DFT results

* CdMg3Te4 in P-43m, #215, P dopant on a Te site, an ordered alloy: hybrid DFT (HSE06) (remark: not checked against measurements) highest stable charge 1 e, lowest stable charge -1 e